DFT results

crystal, space group, system, functional, remark, result
A15 V3Sb, -, -, GAM, -, DOS within ~0.2 eV of EF 0.682 states/eV per atom
Zr2NbMo3, "R-3m, rhombohedral", -, HSE06, -, DOS within ~0.2 eV of EF 0.494 states/eV per atom
Ga2AlBSb4, "P3m1, trigonal", -, LDA, -, DOS within ~0.2 eV of EF 0.046 states/eV per atom
LaScRhSi2, I-4m2, -, HSE06, -, DOS within ~0.2 eV of EF 0.396 states/eV per atom
Nb2Al, "I4/mcm, tetragonal", -, PBEsol, -, DOS within ~0.2 eV of EF 0.686 states/eV per atom; isotropically averaged Drude plasma energy 3.962 eV; free-carrier plasma energy in the ab plane 3.773 eV; intraband plasma energy for polarisation parallel to the c axis 4.317 eV; orientation-averaged ρλ product 12.66 10⁻¹⁶ Ω m²; ρλ perpendicular to the c-axis 14.19 10⁻¹⁶ Ω m²
InCu2Sn4, "R-3m, rhombohedral", -1% biaxial strain in the (11-20) plane, r2SCAN, -, DOS within ~0.2 eV of EF 0.359 states/eV per atom; E_strained − E_unstrained 1.154 meV per atom; average in-plane stress (σxx + σyy)/2 (tensile > 0) -0.816 GPa
Sc3SeTe2, "Immm, orthorhombic", -, AM05, -, DOS within ~0.2 eV of EF 0.643 states/eV per atom
Ta4MoPd, P4/mmm, -, vdW-DF3-opt1, -, DOS within ~0.2 eV of EF 0.926 states/eV per atom
Pt3In, "Cmmm, orthorhombic", -, BEEF-vdW, -, DOS within ~0.2 eV of EF 0.600 states/eV per atom; mean magnitude of the group velocity on the Fermi surface 4.243 10⁵ m/s; energy relative to the Pm-3m phase 74.84 meV per atom
Sn3S3Se2Te, "P3m1, trigonal", -, LDA, -, DOS within ~0.2 eV of EF 0.399 states/eV per atom
Ti2Ge, "I4/mcm, tetragonal", on the lattice of Hf2Ge, r2SCAN, -, DOS within ~0.2 eV of EF 0.614 states/eV per atom
TiCuAl, "Immm, orthorhombic", on the lattice of TiAuAl, r2SCAN, -, DOS within ~0.2 eV of EF 0.905 states/eV per atom; isotropically averaged Drude plasma energy 3.919 eV; orientation-averaged ρλ product 11.08 10⁻¹⁶ Ω m²
Y3SiC, "Pm-3m, cubic", -, r2SCAN, -, DOS within ~0.2 eV of EF 0.419 states/eV per atom; G_VRH 69.23 GPa; E_Hill 165.2 GPa; c11 206.7 GPa; c12 31.23 GPa; c44 59.04 GPa
CdAgZn, "P-6m2, hexagonal", -, vdW-DF3-opt2, -, DOS within ~0.2 eV of EF 0.247 states/eV per atom; mean magnitude of the group velocity on the Fermi surface 11.36 10⁵ m/s
SrLa2Ag, "P4mm, tetragonal", -, HSE06, -, DOS within ~0.2 eV of EF 1.022 states/eV per atom
TiF, "R-3m, rhombohedral", at 6 GPa, r²SCAN+D3(BJ), -, DOS within ~0.2 eV of EF 0.303 states/eV per atom; mean magnitude of the group velocity on the Fermi surface 1.706 10⁵ m/s
Pt5Ag3, R-3m, on the lattice of Pt5Pd3, HSE06, -, DOS within ~0.2 eV of EF 0.395 states/eV per atom
ZrGaSe, "P4/nmm, tetragonal", -, WC, -, DOS within ~0.2 eV of EF 0.505 states/eV per atom
In4NPAs2, P-42m, -, r2SCAN, -, DOS within ~0.2 eV of EF 0.075 states/eV per atom
LuTiGe4, "Amm2, orthorhombic", -, r2SCAN, -, DOS within ~0.2 eV of EF 0.327 states/eV per atom
A15 V3Ga, -, +3.6% shear strain between [110] and [001], PBEsol, -, DOS within ~0.2 eV of EF 1.738 states/eV per atom; E_strained − E_unstrained 0.787 meV per atom; shear stress 0.694 GPa
C15 LaMg2, Fd-3m, -, optPBE-vdW, -, DOS within ~0.2 eV of EF 0.965 states/eV per atom
ScMoV4, "F-43m, cubic", -, MS2, "doubtful: the average over energy may be far from the value at the Fermi level itself, and can even change the other way", DOS within ~0.2 eV of EF 1.928 states/eV per atom
NbRuAl, "P-6m2, hexagonal", -, rev-vdW-DF2, -, DOS within ~0.2 eV of EF 0.930 states/eV per atom; mean magnitude of the group velocity on the Fermi surface 3.744 10⁵ m/s